Task: estimate the HSE06 result for the point defect Rh_{Zr} in HfZrO₄ in Cmmm (atoms exchanged with reservoirs of the pure elements) (remark: a hybrid suits this metal reservoir poorly; not checked against measurements).
Answer: defect formation energy of the -2 charge state for EF at the valence band edge 14.87 eV and defect formation energy of the -3 charge state for EF at the valence band edge 19.34 eV

Q: What does r²SCAN with HSE06 band edges give for the point defect Fe_{Hf} in ferroelectric orthorhombic HfO₂ (optimal growth conditions for doping, Fe at -2.59 eV and Hf at -9.15 eV on a chemical-potential scale where the pure elements are 0) (remark: a lower state may be missing; not checked against measurements)?
A: The defect formation energy of the +4 charge state for EF at the valence band edge is 0.70 eV.

Q: What does r²SCAN+rVV10 with HSE06 band edges give for the point defect Pd_{Sb} in α-Sb₂Te₃ (optimal growth conditions for doping, Pd at -0.87 eV and Sb at -0.2 eV on a chemical-potential scale where the pure elements are 0) (remark: an unsure finite-size correction; a lower state may be missing; not checked against measurements)?
A: The defect formation energy of the -2 charge state for EF at the valence band edge is 1.29 eV and the defect formation energy of the -3 charge state for EF at the valence band edge is 1.54 eV.

Q: What does r²SCAN with HSE06 band edges give for the point defect Ba_{B} in c-BN (optimal growth conditions for doping, Ba at -1.2 eV and B at -1.6 eV on a chemical-potential scale where the pure elements are 0) (remark: not converged with the cell's size; not checked against measurements)?
A: The defect formation energy of the -1 charge state for EF at the valence band edge is 21.96 eV and the formation energy with the Fermi level at midgap is 19.07 eV.

Task: estimate the r²SCAN+rVV10 with HSE06 band edges result for the point defect Nb_{In} in zinc blende InSb in F4̄3m (optimal growth conditions for doping, Nb at -0.46 eV and In at -0.12 eV on a chemical-potential scale where the pure elements are 0) (remark: an unsure finite-size correction; not checked against measurements).
Answer: defect formation energy of the 0 charge state for EF at the valence band edge 2.23 eV, defect formation energy of the -1 charge state for EF at the valence band edge 3.25 eV and formation energy with the Fermi level at midgap 2.23 eV

Q: What does r²SCAN with HSE06 band edges give for Cd on Dy's site in Dy2O3 in Ia-3 (on the 8a site with 6 O neighbours at a mean 2.28 Å, in the growth that favours it most, with chemical potentials relative to the elements of -1.42 eV for Cd and -7.83 eV for Dy) (remark: the guest's 4f shell is frozen; not checked against measurements)?
A: The defect formation energy of the -1 charge state for EF at the valence band edge is 3.00 eV, the defect formation energy of the -2 charge state for EF at the valence band edge is 8.66 eV, the defect formation energy of the -3 charge state for EF at the valence band edge is 13.69 eV and the formation energy with the Fermi level at midgap is 0.28 eV.

Task: estimate the r²SCAN with HSE06 band edges result for the point defect Ga_{Zn} in zinc blende ZnS (optimal growth conditions for doping, Ga at 0 eV and Zn at -0.41 eV on a chemical-potential scale where the pure elements are 0) (remark: not checked against measurements).
Answer: defect formation energy of the +1 charge state for EF at the valence band edge -1.62 eV, defect formation energy of the -1 charge state for EF at the valence band edge 4.62 eV and formation energy with the Fermi level at midgap 0.06 eV

Q: What does r²SCAN+rVV10 with HSE06 band edges give for interstitial O in GeAsSe in Pnna (in the growth that favours it most, with chemical potentials relative to the elements of -2.69 eV for O) (remark: a lower state may be missing; the guest may have taken a host atom's site; not checked against measurements)?
A: The defect formation energy of the +2 charge state for EF at the valence band edge is 0.97 eV.

Task: estimate the HSE06 result for the point defect Ge_{In} in InAl₃As₄ in P4̄3m (ordered alloy, elemental reference states for all atomic chemical potentials) (remark: not converged with the cell's size; a lower state may be missing; not checked against measurements).
Answer: defect formation energy of the 0 charge state for EF at the valence band edge 1.59 eV

Q: What does r²SCAN+rVV10 with HSE06 band edges give for the point defect Sn_{As} in Al₂SbAs in P4̄m2 (ordered phase of the alloy, optimal growth conditions for incorporation, chemical potentials of 0 eV (Sn) and -1.22 eV (As) relative to their elemental references) (remark: not checked against measurements)?
A: The defect formation energy of the 0 charge state for EF at the valence band edge is 1.10 eV, the defect formation energy of the -1 charge state for EF at the valence band edge is 1.53 eV and the formation energy with the Fermi level at midgap is 0.87 eV.

Q: What does r²SCAN+rVV10 with HSE06 band edges give for the point defect Rh_{Cd} in wurtzite CdS (optimal growth conditions for doping, Rh at -0.24 eV and Cd at -0.64 eV on a chemical-potential scale where the pure elements are 0) (remark: not checked against measurements)?
A: The defect formation energy of the +2 charge state for EF at the valence band edge is 1.08 eV, the defect formation energy of the +1 charge state for EF at the valence band edge is 1.30 eV, the defect formation energy of the 0 charge state for EF at the valence band edge is 1.96 eV, the defect formation energy of the -1 charge state for EF at the valence band edge is 4.26 eV and the formation energy with the Fermi level at midgap is 1.96 eV.

Q: What does r²SCAN with HSE06 band edges give for Ir on Ti's site in tetragonal BaTiO3 in P4mm (in the growth that favours it most, with chemical potentials relative to the elements of 0 eV for Ir and -7.76 eV for Ti) (remark: the perfect host is probably unstable at 0 K; not checked against measurements)?
A: The defect formation energy of the +3 charge state for EF at the valence band edge is -3.79 eV, the defect formation energy of the +2 charge state for EF at the valence band edge is -3.15 eV, the defect formation energy of the +1 charge state for EF at the valence band edge is -1.62 eV, the defect formation energy of the 0 charge state for EF at the valence band edge is 0.09 eV, the defect formation energy of the -1 charge state for EF at the valence band edge is 1.86 eV and the formation energy with the Fermi level at midgap is 0.03 eV.

Q: What does r²SCAN with HSE06 band edges give for interstitial Ni in cubic Sc2O3 in Ia-3 (in the growth that favours it most, with chemical potentials relative to the elements of 0 eV for Ni) (remark: a lower state may be missing; an unsure finite-size correction; not checked against measurements)?
A: The defect formation energy of the +4 charge state for EF at the valence band edge is -4.22 eV.

Q: What does r²SCAN+rVV10 with HSE06 band edges give for Te on Sb's site in Al4Sb3As in P-43m (an ordered alloy, in the growth that favours it most, with chemical potentials relative to the elements of -0.88 eV for Te and -0.48 eV for Sb) (remark: not checked against measurements)?
A: The defect formation energy of the +1 charge state for EF at the valence band edge is -0.59 eV, the defect formation energy of the -1 charge state for EF at the valence band edge is 2.98 eV and the formation energy with the Fermi level at midgap is 0.12 eV.

Task: estimate the r²SCAN with HSE06 band edges + a hydrogenic model with r²SCAN's band mass result for the point defect Kᵢ in wurtzite InN (μ_K = -1.32 eV referenced to elemental K) (remark: an unsure finite-size correction; a lower state may be missing; not checked against measurements).
Answer: defect formation energy of the 0 charge state for EF at the valence band edge 4.45 eV

Q: What does r²SCAN+rVV10 with HSE06 band edges + a hydrogenic model with r²SCAN's band mass give for the point defect La_{Cd} in zinc blende CdTe (optimal growth conditions for doping, La at -3.14 eV and Cd at 0 eV on a chemical-potential scale where the pure elements are 0) (remark: not checked against measurements)?
A: The defect formation energy of the 0 charge state for EF at the valence band edge is 1.98 eV.

Q: What does HSE06 give for the point defect Ce_{Si} in beta-Si₃N₄ in P6₃/m (atoms exchanged with reservoirs of the pure elements) (remark: a hybrid suits this metal reservoir poorly; not checked against measurements)?
A: The defect formation energy of the -2 charge state for EF at the valence band edge is 10.84 eV.

Q: What does r²SCAN with HSE06 band edges give for the point defect Mnᵢ in α-Ga₂O₃ in R3̄c (dopant-favourable growth limit, μ_Mn − μ_Mn(elemental) = -0.98 eV) (remark: a lower state may be missing; not checked against measurements)?
A: The defect formation energy of the +2 charge state for EF at the valence band edge is -3.24 eV and the defect formation energy of the +1 charge state for EF at the valence band edge is 1.02 eV.

Task: estimate the r²SCAN with HSE06 band edges result for interstitial Pt in Ga3AlP4 in P-43m (an ordered alloy, in the growth that favours it most, with chemical potentials relative to the elements of -1.29 eV for Pt) (remark: a lower state may be missing; not checked against measurements).
Answer: defect formation energy of the +2 charge state for EF at the valence band edge 2.59 eV, defect formation energy of the +1 charge state for EF at the valence band edge 2.60 eV, defect formation energy of the 0 charge state for EF at the valence band edge 3.15 eV, defect formation energy of the -2 charge state for EF at the valence band edge 7.76 eV and formation energy with the Fermi level at midgap 3.15 eV

Q: What does r²SCAN+rVV10 with HSE06 band edges + a hydrogenic model with r²SCAN's band mass give for the point defect I_{Te} in rhombohedral Bi₂Te₃ (site 3a, first shell 6 × Bi at 3.27 Å on average, in the dopant's best-case growth limit, with I at -1.06 eV and Te at -0.45 eV versus their elemental reference phases) (remark: not checked against measurements)?
A: The defect formation energy of the 0 charge state for EF at the valence band edge is 0.85 eV.

Q: What does r²SCAN with HSE06 band edges give for the point defect Ni_{Si} in zircon (ZrSiO₄) (optimal growth conditions for doping, Ni at -1.31 eV and Si at -7.11 eV on a chemical-potential scale where the pure elements are 0) (remark: not checked against measurements)?
A: The defect formation energy of the +1 charge state for EF at the valence band edge is 1.81 eV, the defect formation energy of the 0 charge state for EF at the valence band edge is 2.85 eV, the defect formation energy of the -1 charge state for EF at the valence band edge is 4.65 eV, the defect formation energy of the -2 charge state for EF at the valence band edge is 8.34 eV, the defect formation energy of the -3 charge state for EF at the valence band edge is 14.38 eV and the formation energy with the Fermi level at midgap is 1.43 eV.

Q: What does HSE06 give for the point defect Ag_{Zr} in ZrO₂ in P4₂/nmc (atoms exchanged with reservoirs of the pure elements) (remark: a hybrid suits this metal reservoir poorly; not checked against measurements)?
A: The defect formation energy of the +1 charge state for EF at the valence band edge is 11.69 eV.

Task: estimate the r²SCAN with HSE06 band edges result for the point defect Pdᵢ in zinc blende BP (dopant-favourable growth limit, μ_Pd − μ_Pd(elemental) = -0.45 eV) (remark: a lower state may be missing; the defect may not keep this charge in a larger cell; an unsure finite-size correction; not checked against measurements).
Answer: defect formation energy of the +2 charge state for EF at the valence band edge 5.85 eV

Task: estimate the r²SCAN with HSE06 band edges result for the point defect W_{Mg} in MgZn₃Se₄ in P4̄3m (ordered phase of the alloy, optimal growth conditions for incorporation, chemical potentials of 0 eV (W) and -2.03 eV (Mg) relative to their elemental references) (remark: an unsure finite-size correction; not checked against measurements).
Answer: defect formation energy of the +3 charge state for EF at the valence band edge 0.36 eV